compound & symmetry & method & electron effective mass m* [mₑ] \\
\hline
christelite (Cu2Zn3(SO4)2(OH)6·4H2O) & - & r2SCAN & 49.00 \\
Li3BiO4 & P42/mnm & r2SCAN & 0.59 \\
TaTi2YO8 & C2/m & r2SCAN & 1.60 \\
Pt2PdNiO6 & Cmmm & r²SCAN+U & 1.90 \\
MgThAsN & R-3m & r2SCAN & 0.51 \\
CsCrP2OS6 & C2 & r²SCAN+rVV10 & 7.00 \\
PdMgLa2O6 & P21/c & r2SCAN & 1.90 \\
V5CdTl4O15Cl & P4 & r2SCAN & 10.00 \\
Al2MgTe3Se & P1 & r²SCAN+rVV10 & 0.42 \\
PaGaLiBr6 & P-31c & r²SCAN+rVV10 & 24.00 \\
Tl2NaAsF6 & Fm-3m & r2SCAN & 1.10 \\
BiLa3O6 & R-3 & r2SCAN & 3.30 \\
Ga3TlCs2F12 & R-3m & r2SCAN & 1.50 \\
Mn2MgS4 & Imma & r2SCAN & 0.83 \\
C13H14N6O3 & P-1 & r²SCAN+rVV10 & 27.00 \\
K2H4TeO6 & C2/c & r²SCAN+rVV10 & 0.59 \\
Hg2PdF4 & Immm & r²SCAN+rVV10 & 2.50 \\
YbCO3 & Pmmn & r2SCAN & 2.90 \\
YFe2O4 & C2/m & HSE06 & 3.90 \\
Sr3Se2I2 & C2/m & r²SCAN+rVV10 & 0.53 \\
Rb5H4At & C2/m & r²SCAN+rVV10 & 1.20 \\
Cr5InS8 & C2/m & r2SCAN & 1.80 \\
Bi4Sb2S9 & C2/c & r²SCAN+rVV10 & 0.32 \\
VSr2S4 & P21/m & r²SCAN+rVV10 & 12.00 \\